First-principles data

Calculations on a neutral Si vacancy in Ta3NbC3Si (Immm) (32-atom supercell) with DFT-r2SCAN yield an average DOS within approximately ±0.4 eV of the Fermi level of 0.373 states/eV per atom.